At the rVV10 level, Sn2H2Cl4 (space group P21/c) (at 1.5 GPa) shows an electron band mass of 1.12 m₀.
At the LDA level, trigonal ZrW2Se8 (space group P-3m1, trigonal) (remark: doubtful) shows an electron band mass of 0.60 m₀.
According to GGA-PBEsol, orthorhombic diindium trioxide (In2O3) (space group Cmc2_1, orthorhombic) (-3% biaxial strain in the (001) plane) has an electron band mass of 0.29 m₀. In the lab, unstrained In2O3 (Ia-3) shows an electron mass of 0.3 m_e (crystalline).
According to N12-SX, C6H3I2NSe3 (space group P-1) (remark: doubtful) has an electron band mass of 1.83 m₀.
At the r²SCAN level, rhombohedral CaZnCdSeO6 (space group R3, rhombohedral) shows an electron band mass of 0.32 m₀.
At the rVV10 level, monoclinic C6Br6 (space group P2_1/c, monoclinic) shows an electron band mass of 0.54 m₀.
According to HSE06+D3, TiSHCl (space group R3m) (+1.6% biaxial strain in the (0001) plane, other dimensions held) has an electron band mass of 2.10 m₀.
According to r²SCAN, 10H-zinc monosulfide (space group P6_3mc, hexagonal) (+2.25% shear strain between [11-20] and [1-100]) has an electron band mass of 0.20 m₀. In experiments on unstrained ZnS (phase not stated), the electron mass is 0.28 m_e (at Γ).
According to rev-vdW-DF2, orthorhombic dinitrogen oxide (N2O) (space group Pnma, orthorhombic) (at 4 GPa) has an electron band mass of 1.85 m₀.
At the TASK level, orthorhombic CH3GeNO (space group Pnma, orthorhombic) shows an electron band mass of 2.09 m₀.
According to r²SCAN, triclinic C3H5N9 (space group P-1, triclinic) (-2% biaxial strain in the (001) plane) has an electron band mass of 2.32 m₀.
At the M06-SX level, Ca3STe2 (space group P-3m1) shows an electron band mass of 0.35 m₀.